At the transition-state theory on HSE06-D3(BJ)//r2SCAN+rVV10 level, the reaction O-H* + Hf(NMe2)4 → O-Hf(NMe2)3* + HNMe2 (Hf(NMe2)4 = tetrakis(dimethylamido)hafnium) at a full inhibitor layer of (3-aminopropyl)triethoxysilane (bound by APTES + H* → SiC7H18NO2* + C2H6O; 1.7 per nm²) on non-crystalline HfO₂ with 6.7 surface OH groups per square nanometer (10 Pa gas pressure, 1.19 nm² cell) (remark: not checked against measurements; from a constrained structure, not a true saddle; one patch of a glass that a learned potential made; the true top may be higher; with estimated vibrations) shows a log10 of the rate constant of the reaction from the adsorbed state in s⁻¹ (250 °C) of -7.5.
According to transition-state theory on r2SCAN+rVV10, the reaction Ru(tmm)(CO)3 → Ru(tmm)(CO)2* + CO* (Ru(tmm)(CO)3 = tricarbonyl(trimethylenemethane)ruthenium) at a full inhibitor layer of butylphosphonic acid (bound by BuPO3H2 → PC4H10O3* + ½ H2; 5.4 per nm²) on bare Cu(111) (1.48 nm² cell, gas at 10 Pa) (remark: not checked against measurements; a higher saddle may lie on the way; a surface atom is drawn up, over an unknown barrier; an unconfirmed saddle; the inhibitors move aside, over an unknown barrier; with estimated vibrations) has a log10 of the prefactor of the reaction from the adsorbed state in s⁻¹ (250 °C) of 12.6 and a log10 of the rate constant of the reaction from the adsorbed state in s⁻¹ (250 °C) of -19.2.
According to optB88-vdW//r2SCAN+rVV10, the reaction Ru(cymene)(chd) → Ru(chd)* + cymene* (Ru(cymene)(chd) = (1,3-cyclohexadiene)(p-cymene)ruthenium) at a full inhibitor layer of acetylacetone (enol) (bound by Hacac → C5H7O2* + ½ H2; 3.4 per nm²), less one molecule per cell, on bare TiN(100) (1.78 nm² cell) (remark: not checked against measurements; from a constrained structure, not a true saddle; its electronic state is in doubt) has an activation barrier (from the adsorbed state) of 5.21 eV.
According to transition-state theory on rev-vdW-DF2//r2SCAN+rVV10, the reaction C4H10N* → C4H9N + H* at a full inhibitor layer of butylamine (bound by BuNH2 → C4H10N* + ½ H2; 2.5 per nm²) on clean (0001) surface of ruthenium (1.57 nm² supercell) (remark: r2SCAN+rVV10 missed its lab check on layers' densities and losses) has a Arrhenius activation energy of the forward reaction (250 °C) of 0.54 eV, a log10 of the rate constant of the forward reaction in s⁻¹ (250 °C) of 8.4, a log10 of the reverse rate constant in s⁻¹ (250 °C) of 6.4, a Arrhenius activation energy of desorption of the gaseous product (250 °C) of 1.51 eV and a log10 of the rate constant of desorption of the gaseous product in s⁻¹ (250 °C) of 4.7.
According to transition-state theory on rev-vdW-DF2//r2SCAN+rVV10, the reaction O-H* + Hf(NMe2)4 → O-Hf(NMe2)3* + HNMe2 (Hf(NMe2)4 = tetrakis(dimethylamido)hafnium) at a full inhibitor layer of 3-hexyne (bound by hexyne + H* → C6H11*; 2.8 per nm²), less one molecule per cell, on wz-CoO(0001) with 5.7 bridging OH nm⁻², as a model of the native oxide on cobalt (10 Pa gas pressure, 1.40 nm² cell) (remark: not checked against measurements; from a constrained structure, not a true saddle; the separated products may be too high; the top may be a constrained point on the way into the layer; this method nearly closes the oxide's gap; with estimated vibrations) has a log10 of the net rate per site in s⁻¹, ignoring competing reactions (150 °C) of -4.2, a log10 of the net rate per site in s⁻¹, ignoring competing reactions (250 °C) of -4.1 and a log10 of the net rate per site in s⁻¹, ignoring competing reactions (350 °C) of -3.9.
According to transition-state theory on r2SCAN+rVV10, the reaction MoO2Cl2 → MoO2Cl* + Cl* at a full inhibitor layer of butanethiol (bound by BuSH → C4H9S* + ½ H2; 5.9 per nm²) on clean (110) surface of molybdenum (10 Pa gas pressure, 1.54 nm² cell) (remark: not checked against measurements; from a constrained structure, not a true saddle; the adsorbed precursor is ionized, so this holds only at about one per cell; the inhibitors move aside, over an unknown barrier; the top may be a constrained point on the way into the layer; with estimated vibrations) has a log10 of the prefactor of the reaction from the adsorbed state in s⁻¹ (400 °C) of 12.2.
At the transition-state theory on rev-vdW-DF2//r2SCAN+rVV10 level, the reaction C5H13O2Si* + H2O → C5H14O3Si + H* at a full inhibitor layer of trimethoxy(propyl)silane (bound by Si(nPr)(OMe)3 → SiC5H13O2* + CH3O*; 1.3 per nm²) on bare C54-TiSi2(001) (1.57 nm² cell, gas at 10 Pa) (remark: r2SCAN+rVV10 missed its lab check on layers' densities and losses; a higher saddle may lie on the way; other bonds change too; the slab has a lower form; with estimated vibrations) shows a log10 of the rate constant of the reaction from the adsorbed state in s⁻¹ (250 °C) of 5.6.
At the optB88-vdW//r2SCAN+rVV10 level, the reaction MoCl5 → MoCl4* + Cl* at a full inhibitor layer of octylphosphonic acid (bound by OctPO3H2 → OctPO3H2*; 4.5 per nm²), less one molecule per cell, on amorphous Al2O3 with 7.2 OH per nm² (1.11 nm² cell) (remark: not checked against measurements; a product has no bond to the surface, and might desorb; a surface atom is drawn up, over an unknown barrier; one patch of a glass that a learned potential made; the reference layer relaxed to a lower form; the slab has a lower form) shows a reaction energy (from the separated reactants to the adsorbed products) of -1.27 eV.
According to transition-state theory on optB88-vdW//r2SCAN+rVV10, MoCl5 adsorbed on a full inhibitor layer of butanethiol (bound by BuSH → C4H9S* + ½ H2; 6.1 per nm²), less one molecule per cell, on clean (110) surface of tungsten (1.48 nm² supercell) (remark: not checked against measurements; it binds more strongly between the inhibitors; the adsorbed precursor is ionized, so this holds only at about one per cell; the reference layer relaxed to a lower form; with estimated vibrations) has a Arrhenius activation energy of molecular desorption (400 °C) of 1.91 eV, a log10 of the rate constant of molecular desorption in s⁻¹ (250 °C) of -1.6, a log10 of the rate constant of molecular desorption in s⁻¹ (400 °C) of 2.6 and a log10 of the rate constant of molecular desorption in s⁻¹ (550 °C) of 5.1.
At the transition-state theory on rev-vdW-DF2//r2SCAN+rVV10 level, the reaction CoCp(CO)2 → Co(C5H5)(CO)* + CO (CoCp(CO)2 = dicarbonyl(cyclopentadienyl)cobalt) at a full inhibitor layer of acetic acid (bound by AcOH + OH* → C2H3O2* + H2O; 0.7 per nm²) on methylated amorphous SiO₂ as a model for SiOCH, with 2.8 Si–CH₃ nm⁻² and 1.4 OH nm⁻² (10 Pa gas pressure, 1.45 nm² cell) (remark: not checked against measurements; one patch of a glass that a learned potential made; the slab may have a lower form; with estimated vibrations) shows a log10 of the net rate per site in s⁻¹, ignoring competing reactions (150 °C) of -20.0, a log10 of the net rate per site in s⁻¹, ignoring competing reactions (250 °C) of -16.3 and a log10 of the net rate per site in s⁻¹, ignoring competing reactions (350 °C) of -13.8.
According to HSE06-D3(BJ)//r2SCAN+rVV10, the reaction N-H* + Ru(tmm)(CO)3 → N-Ru(CO)3(tmm·H)* (Ru(tmm)(CO)3 = tricarbonyl(trimethylenemethane)ruthenium) on Si(100)-(2×1), with one NH2 and one H on each dimer, and every NH2 on the same side of the row (1.18 nm² cell) (remark: r2SCAN+rVV10 missed its lab check on barriers; the saddle may be that of another motion) has an activation barrier (from the adsorbed state) of 1.19 eV and a transition-state energy (relative to the separated reactants) of 0.61 eV.